DFT results

[r2SCAN with HSE06 band edges] Zr3SiO8 (I-42m), interstitial Zr (remark: further charges may be stable): ε(5+/4+) − Ev = 0.35 eV, Ec − ε(5+/4+) = 5.31 eV, ε(4+/2+) − Ev = 3.31 eV, Ec − ε(4+/2+) = 2.35 eV, ε(2+/+) − Ev = 4.66 eV, Ec − ε(2+/+) = 0.99 eV
[r2SCAN with HSE06 band edges] tetragonal Ag2BeSiSe4 (I-4, No. 82), Li_Be: ε(0/-) − Ev = 0.19 eV, Ec − ε(0/-) = 2.25 eV
[r2SCAN with HSE06 band edges] Sr2DyNbO6 (P21/c), Mg on Dy's site: number of unpaired spins in the +2 charge state (4f electrons not counted) = 1, number of unpaired spins in the +1 charge state (4f electrons not counted) = 0.00, number of unpaired spins in the 0 charge state (4f electrons not counted) = 1, number of unpaired spins in the -1 charge state (4f electrons not counted) = 0.00
[r2SCAN] monoclinic lanthanum copper phosphide La2Cu2P3 (C2/m, No. 12), (010) facet, La2Cu2P3-terminated, with La2Cu2P3 beneath: mean in-plane tensile surface stress = 0.5 N/m
[r2SCAN with HSE06 band edges] trigonal YAlTeO6 (P-31c, No. 163), Mg_Al, in the growth that favours it most (remark: further charges may be stable): formation energy for EF in the middle of the band gap = 0.51 eV
[r2SCAN with HSE06 band edges] orthorhombic barium hafnium fluoride Ba3HfF10 (Cmcm, No. 63), Ba_Hf: ε(-/2-) − Ev = 2.12 eV, Ec − ε(-/2-) = 6.83 eV
[HSE06] monoclinic lanthanum silver oxide La3AgO6 (P2/m, No. 10), Hf_La, site 2n at 0.39 0.5 0.23 (remark: further charges may be stable): ε(+/0) − Ev = 1.62 eV, Ec − ε(+/0) = 0.84 eV
[r2SCAN] trigonal Cu2Al3 intermetallic (P-3m1, No. 164), (10-10) facet, terminated by half a layer of Al, with CuAl beneath: surface energy γ = 1.20 J m⁻²